| crystal | symmetry | method | volume [Å³ per atom] |
|---|---|---|---|
| Sn2RuMg | P42/mnm, no. 136 | DFT-r2SCAN | 21 |
| CrHoO4Br | P-1, no. 2 | r2SCAN+U | 16 |
| ThCo2Ni3 | Cmmm | DFT-r2SCAN | 14 |
| Pr2C2H | C2/m | DFT-r2SCAN | 17 |
| Sc3BiSe2 | C2/c, no. 15 | DFT-r2SCAN | 23 |
| Li2BaPb3 | P6/mmm | DFT-PBEsol | 28 |
| Bi3AlS6 | P21/m | r2SCAN+rVV10 | 24 |
| Ti5Ba2O9 | P4/mmm, no. 123 | r2SCAN+rVV10 | 12 |
| GaCdPS | R3m, no. 160 | HSE06+D3 | 22 |
| Cu3AsO4 | I-42m, no. 121 | DFT-r2SCAN | 12 |
| MgAg2SiSe4 | I-42m, no. 121 | DFT-r2SCAN | 25 |
| Nb5InCa10O24 | P1, no. 1 | DFT-HSE06 | 13 |